diamond-cubic germanium, CB electrons
functional: HSE06+SOC
thermoelectric power (TEP) at room temperature with doping of 1e+18 per cubic centimetre: -421 uV/K
thermoelectric power (TEP) at room temperature with doping of 1e+19 per cubic centimetre: -229 uV/K
thermoelectric power (TEP) at room temperature with doping of 1e+20 per cubic centimetre: -77 uV/K
thermoelectric power (TEP) at room temperature with doping of 1e+21 per cubic centimetre: -32 uV/K

tetragonal Mg$_{3}$AsN (P4/mbm), CB electrons
functional: r²SCAN+SOC
thermoelectric power (TEP) at room temperature with doping of 1e+18 per cubic centimetre: -462 uV/K
thermoelectric power (TEP) at room temperature with doping of 1e+19 per cubic centimetre: -271 uV/K
thermoelectric power (TEP) at room temperature with doping of 1e+20 per cubic centimetre: -119 uV/K
thermoelectric power (TEP) at room temperature with doping of 1e+21 per cubic centimetre: -35 uV/K

triclinic Sr$_{4}$Sn$_{4}$O$_{11}$ (P1), CB electrons
functional: HSE06+SOC
thermoelectric power (TEP) at room temperature with doping of 1e+18 per cubic centimetre: -521 uV/K
thermoelectric power (TEP) at room temperature with doping of 1e+19 per cubic centimetre: -328 uV/K
thermoelectric power (TEP) at room temperature with doping of 1e+20 per cubic centimetre: -161 uV/K
thermoelectric power (TEP) at room temperature with doping of 1e+21 per cubic centimetre: -68 uV/K

double perovskite Cs2KBiF6, electrons as charge carriers
functional: r²SCAN+SOC
remark: The electrons are so heavy that they may hop rather than move in bands, which the calculation assumes
thermoelectric power (TEP) at room temperature with doping of 1e+18 per cubic centimetre: -734 uV/K
thermoelectric power (TEP) at room temperature with doping of 1e+19 per cubic centimetre: -536 uV/K
thermoelectric power (TEP) at room temperature with doping of 1e+20 per cubic centimetre: -338 uV/K
thermoelectric power (TEP) at room temperature with doping of 1e+21 per cubic centimetre: -144 uV/K

triclinic C$_{16}$H$_{14}$CdN$_{6}$S$_{4}$ (P$\bar{1}$), valence-band holes
functional: r²SCAN+SOC
remark: The holes are so heavy that they may hop rather than move in bands, which the calculation assumes
thermoelectric power (TEP) at room temperature with doping of 1e+18 per cubic centimetre: 721 uV/K
thermoelectric power (TEP) at room temperature with doping of 1e+19 per cubic centimetre: 523 uV/K
thermoelectric power (TEP) at room temperature with doping of 1e+20 per cubic centimetre: 326 uV/K
thermoelectric power (TEP) at room temperature with doping of 1e+21 per cubic centimetre: 139 uV/K

monoclinic trilithium niobate (P2/c), valence-band holes
functional: HSE06+SOC
thermoelectric power (TEP) at room temperature with doping of 1e+18 per cubic centimetre: 719 uV/K
thermoelectric power (TEP) at room temperature with doping of 1e+19 per cubic centimetre: 521 uV/K
thermoelectric power (TEP) at room temperature with doping of 1e+20 per cubic centimetre: 323 uV/K
thermoelectric power (TEP) at room temperature with doping of 1e+21 per cubic centimetre: 133 uV/K

Bi2CuScS5 (Cmc21), holes
functional: r²SCAN+SOC
remark: The undoped crystal's own electrons and holes change the coefficient by 10 μV/K or more up to 10¹⁸ per cm³ at 600 K and up to 10¹⁹ at 900 K, and the second set's often at heavier doping and lower temperature too. Those values, of which some even have their sign reversed, hang on the gap, and on giving electrons and holes the same relaxation time. r2SCAN usually makes a gap too narrow. HSE06 gives these bands a gap of 1.32 eV
thermoelectric power (TEP) at room temperature with doping of 1e+18 per cubic centimetre: 566 uV/K
thermoelectric power (TEP) at room temperature with doping of 1e+19 per cubic centimetre: 368 uV/K
thermoelectric power (TEP) at room temperature with doping of 1e+20 per cubic centimetre: 174 uV/K
thermoelectric power (TEP) at room temperature with doping of 1e+21 per cubic centimetre: 37 uV/K

monoclinic BaIr$_{4}$S$_{8}$ (C2/m), CB electrons
functional: r²SCAN+SOC
remark: The undoped crystal's own electrons and holes change the coefficient by 10 μV/K or more up to 10¹⁹ per cm³ at 900 K, and the second set's often at heavier doping and lower temperature too. Those values hang on the gap, and on giving electrons and holes the same relaxation time. r2SCAN usually makes a gap too narrow. HSE06 gives these bands a gap of 1.61 eV
thermoelectric power (TEP) at room temperature with doping of 1e+18 per cubic centimetre: -615 uV/K
thermoelectric power (TEP) at room temperature with doping of 1e+19 per cubic centimetre: -417 uV/K
thermoelectric power (TEP) at room temperature with doping of 1e+20 per cubic centimetre: -223 uV/K
thermoelectric power (TEP) at room temperature with doping of 1e+21 per cubic centimetre: -81 uV/K